Computed values

At the r2SCAN+rVV10 level, HgCd3Te4 in P-43m shows a crystallographic density D$_x$ of 6.28 g cm⁻³, a formation energy ΔE$_{cp}$ relative to the most competing phases of 4 meV atom⁻¹ and a cohesive energy E$_c$ of 2.27 eV per atom.
According to r2SCAN, SrLaIr in Pnma has a magnetization M of 0.00 μB per atom.
At the r2SCAN+U level, SnVO4 in P-421m shows an elastic shear modulus of 115 GPa and a tensile modulus of 297 GPa.
At the r2SCAN level, CdCN$_2$ in R-3m shows a crystallographic density D$_x$ of 4.72 g cm⁻³ and a formation energy ΔE$_{cp}$ relative to the most competing phases of -3 meV atom⁻¹.
According to r2SCAN, Ti$_3$O(PO$_4$)$_3$ in P2$_1$/m has a magnetization M of 0.00 μB per atom.
According to HSE06, LaBi2O4Cl in P4/mmm has a formation energy of -2.01 eV per atom.
According to TASK, LaScTeO$_6$ in P312 has a TASK-calculated energy separation between the lowest direct gap and the fundamental gap of 0.03 eV.
At the r2SCAN level, r-TiAl$_2$ shows an electrical resistivity of a square nanowire 8 nm wide at 300 K (r2SCAN) of 32.4 μΩ-cm.